{"compound": "monoclinic Mo5S6Se4", "space_group": "Cm", "method": "r²SCAN+D3(BJ)", "average interlayer spacing [angstrom]": 6.322}
{"compound": "Ti6SnSb2", "space_group": "P-62m", "system": "(10-10) surface, 12.4 Å film", "method": "LDA", "remark": "doubtful: it includes the strain energy of another functional's geometry", "surface energy [J m⁻²]": 1.8}